crystal, symmetry, theory, remark, alloy formation enthalpy from the P4/mmm parent compounds Cs5AuO2Se and Cs5AuS2Se [meV atom⁻¹]
Cs5AuSOSe, P4mm, WC, doubtful: it includes the strain energy of another functional's geometry, -6.672